Computed values

1. loss of the N(CH3)2 ligand from Al(N(CH3)2)(CH3)2* to form Al(CH3)2* and N(CH3)2* on the Al-terminated (110) surface of Al3Ta: rev-vdW-DF2 transition-state Al–N bond length for the bond being broken 2.93 Å, TS imaginary mode frequency with a frozen slab (absolute value) 171 cm-1, total net Bader charge of the adsorbed species in the TS geometry -1.10 e, ΔE_ZPE‡ for the forward reaction -0.05 eV
2. conversion of Al(N(CH3)2)* + H* to Al* + HN(CH3)2* over Al3Sc(111) (Al/Sc-terminated): rev-vdW-DF2 (remark: the saddle is only one stage's, and another may be higher; a lower path, on which other bonds change too, may exist; DFT didn't follow the whole path) transition-state Al–N bond length for the bond being broken 1.90 Å, d_TS(N-H), forming bond 1.55 Å, TS imaginary mode frequency with a frozen slab (absolute value) 1187 cm-1, ΔE_ZPE‡ for the forward reaction -0.04 eV
3. reaction Al(Me-amd)(CH3)2* → Al(CH3)2* + Me-amd* on Rh(111), Me-amd: N,N'-dimethylacetamidinate: rev-vdW-DF2 transition-state Al–N bond length for the bond being broken 2.77 Å, TS imaginary mode frequency with a frozen slab (absolute value) 131 cm-1, total net Bader charge of the adsorbed species in the TS geometry 0.66 e, ΔE_ZPE‡ for the forward reaction -0.04 eV
4. the reaction AlH(Me-amd)* → AlH* + Me-amd* on Ru(0001), Me-amd: N,N'-dimethylacetamidinate: rev-vdW-DF2 transition-state Al–N bond length for the bond being broken 2.46 Å, TS imaginary mode frequency with a frozen slab (absolute value) 140 cm-1, total net Bader charge of the adsorbed species in the TS geometry 0.59 e, ΔE_ZPE‡ for the forward reaction -0.03 eV
5. reaction Al(iPr-amd)(C2H5)2* → Al(C2H5)2* + iPr-amd* on Al-terminated θ-CuAl2(001), iPr-amd: N,N'-diisopropylacetamidinate: rev-vdW-DF2 (remark: the saddle has no imaginary mode on a rigid slab; DFT didn't follow the whole path) transition-state Al–N bond length for the bond being broken 2.03 Å, total net Bader charge of the adsorbed species in the TS geometry -1.81 e, ΔE_ZPE‡ for the forward reaction 0.00 eV
6. dissociation of adsorbed AlH3(N(CH3)3) into adsorbed AlH3 and adsorbed N(CH3)3 on Al-terminated Al3Ti(110): rev-vdW-DF2 transition-state Al–N bond length for the bond being broken 2.77 Å, TS imaginary mode frequency with a frozen slab (absolute value) 50 cm-1, total net Bader charge of the adsorbed species in the TS geometry -0.91 e, ΔE_ZPE‡ for the forward reaction -0.05 eV
7. reaction AlH3(N(CH3)3)* → AlH3* + N(CH3)3* on Al-terminated γ-TiAl(110): rev-vdW-DF2 transition-state Al–N bond length for the bond being broken 3.24 Å, TS imaginary mode frequency with a frozen slab (absolute value) 33 cm-1, total net Bader charge of the adsorbed species in the TS geometry -1.28 e, ΔE_ZPE‡ for the forward reaction -0.08 eV
8. dissociation of adsorbed Al(N(CH3)2)(Cp) into adsorbed Al(Cp) and N(CH3)2 fragments on the Al/Ir-terminated IrAl(110) surface: rev-vdW-DF2 (remark: the barrier may be far too high, as the path may not begin at the reactant's lowest pose) transition-state Al–N bond length for the bond being broken 2.85 Å, TS imaginary mode frequency with a frozen slab (absolute value) 140 cm-1, total net Bader charge of the adsorbed species in the TS geometry 0.49 e, ΔE_ZPE‡ for the forward reaction 0.02 eV
9. reaction Al(dmap)(CH3)2* → Al(CH3)2* + dmap* on Al/Ni-terminated NiAl(110), dmap: 1-dimethylamino-2-propoxide: rev-vdW-DF2 (remark: DFT didn't follow the whole path) transition-state Al–N bond length for the bond being broken 4.07 Å, TS imaginary mode frequency with a frozen slab (absolute value) 67 cm-1, total net Bader charge of the adsorbed species in the TS geometry -0.39 e, ΔE_ZPE‡ for the forward reaction -0.05 eV
10. surface reaction AlH2(Me-amd)(ads) → AlH2(ads) + Me-amd(ads) on Cu(111), Me-amd: N,N'-dimethylacetamidinate: rev-vdW-DF2 (remark: DFT didn't follow the whole path; a reactant or product has no intact minimum) transition-state Al–N bond length for the bond being broken 3.81 Å, TS imaginary mode frequency with a frozen slab (absolute value) 35 cm-1, total net Bader charge of the adsorbed species in the TS geometry 0.12 e